rev-vdW-DF2//r2SCAN+rVV10 gives the etch step (*O)SiF(CH3)2 + HF(g) + NH3(g) → *OH + NH3(g) + SiF2(CH3)2(g) (HF breaking the last Si-O back bond, with NH3 as the proton's relay) on (101)-oriented α-cristobalite SiO2 with 4.9 single surface silanol groups per square nanometer (1.63 nm² surface cell) (remark: not checked against measurements; a proton is already shared or passed in the adsorbed state) a co-adsorption energy of both molecules before reaction (negative if bound) of -1.79 eV. RPBE//r2SCAN+rVV10 predicts that the etch step (*Ge)3GeBr + H2O(g) + H2O(g) → (*Ge)3Ge(OH) + HBr(g) + H2O(g) (H2O replacing Br, with a second H2O as the proton's relay) on Ge(111) with a full layer of Br, one on each top Ge atom (1.25 nm² surface cell) (remark: not checked against measurements) has a co-adsorption energy of both molecules before reaction (negative if bound) of -0.10 eV, a reaction energy (from the separated reactants to the separated products) of 0.47 eV, a reaction energy (from the separated reactants to the adsorbed products, before desorption) of 0.35 eV and a desorption energy of both gaseous products of 0.13 eV.